Computed values

Task: estimate the PBE result for TaMoSSe3 [P3m1] (-0.5% biaxial strain in the (0001) plane).
Answer: N(E) within ~0.2 eV of EF 0.440 states/eV per atom